DFT results

At the r2SCAN-L level, the V_Ca⁰ defect in cubic CaPd3S4 (space group Pm-3n) (vs. pure elements, 32 atoms/cell) shows a formation enthalpy of 6.56 eV.
At the SOGGA11 level, a neutral Pd vacancy (6-fold site) in Pd3ZnO6 (space group Cmmm) (40-atom cell, from the pure elements) (remark: doubtful: it includes the strain energy of another functional's geometry) shows a formation enthalpy of 4.15 eV.
At the PET-OMAD-S (machine-learned potential) level, the V_Ru⁰ defect in hexagonal LaRu2Ga3 (space group P6/mmm) (vs. pure elements, 36 atoms/cell) shows a formation enthalpy of 0.24 eV.
At the r2SCAN+D3(BJ)-ATM level, the V_Cd⁰ defect in hexagonal CaCdPH (space group P6_3mc) (vs. pure elements, 32 atoms/cell) shows a formation enthalpy of 3.28 eV.
According to LAK, the V_Pb⁰ defect (site 3 of 3) in monoclinic Pb3Sn2Se4Te (space group Cm) (vs. pure elements, 30 atoms/cell) (remark: doubtful: it includes the strain energy of another functional's geometry) has a formation enthalpy of 1.17 eV.
At the GGA-PBEsol level, the Ni_i⁰ defect in trigonal Hf2Ni3CuAl2 (space group P3m1) (vs. pure elements, 32 atoms/cell) shows a formation enthalpy of 0.14 eV.
According to PET-OMat-S (machine-learned potential), the Se_i⁰ defect in tetragonal MnSe (manganese selenide) (space group I-4m2) (32-atom supercell, Se-rich conditions) (remark: doubtful) has a formation enthalpy of 0.95 eV.
According to PET-OMat-S (machine-learned potential), the V_Ag⁰ defect in orthorhombic Rb2AgBr3 (space group Pnma) (vs. pure elements, 48 atoms/cell) has a formation enthalpy of 0.26 eV.
At the SevenNet-0 (machine-learned potential) level, the V_Y⁰ defect (site 2 of 2) in orthorhombic LaY3Te4 (space group Cmmm) (vs. pure elements, 32 atoms/cell) shows a formation enthalpy of 0.31 eV.
According to r²SCAN, the Nb_W⁰ defect (site 1 of 2) in rhombohedral NbWS4 (space group R3m) (vs. pure elements, 36 atoms/cell) (remark: doubtful: it includes the strain energy of another functional's geometry) has a formation enthalpy of -0.96 eV.
According to r²SCAN, the H_i⁰ defect in monoclinic Zr2Cu2Ga3 (space group P2_1/m) (vs. pure elements, 28 atoms/cell) has a formation enthalpy of -0.06 eV.
At the MACE-MPA-0 (machine-learned potential) level, a neutral Zr vacancy in ZrIn2Ga (space group I4/mmm) (36-atom cell, from the pure elements) shows a formation enthalpy of 2.24 eV.
At the r2SCAN+D4 level, the V_Ag⁰ defect (next to 3 Ag, 1 S and 2 Te) in orthorhombic Ag2TeS (space group Cmc2_1) (vs. pure elements, 32 atoms/cell) (remark: doubtful: it includes the strain energy of another functional's geometry) shows a formation enthalpy of 0.08 eV.
According to rMS-RPBEl, the V_Nb⁰ defect (site 1 of 2) in orthorhombic HfNb2TiO8 (space group Pmm2) (vs. pure elements, 24 atoms/cell) (remark: doubtful: it includes the strain energy of another functional's geometry) has a formation enthalpy of 3.56 eV.
According to GGA-PBEsol, a neutral Cd vacancy (site 3 of 4) in Mg2Cd4SeTe5 (space group Pmm2) (24-atom cell, from the pure elements) has a formation enthalpy of 2.99 eV.
At the PET-OMAD-S (machine-learned potential) level, the V_Zr⁰ defect in tetragonal ZrPd5As (space group P4/mmm) (vs. pure elements, 28 atoms/cell) shows a formation enthalpy of 3.82 eV.